DFT results

| Formula | Case | Functional | Remark | min. Si-Si bond distance [Å] | Longest Si–Si bond length [Å] | Si–C bond length to the adsorbate [Å] | Si–Al bond length to the adsorbate [Å] |
|---|---|---|---|---|---|---|---|
| clean (100) surface of silicon with p(2×2) ordering of buckled dimers | surface Si atom (bonded to 3 Si, and to C and Al of the adsorbate; 0.4 Å below the adsorbate-free surface's top heavy atom) beside intact adsorbed AlHMe2, θ = 0.85 nm⁻² | r2SCAN+rVV10 | at best metastable, as a reacted form is lower | 2.38 | 2.43 | 2.03 | 2.68 |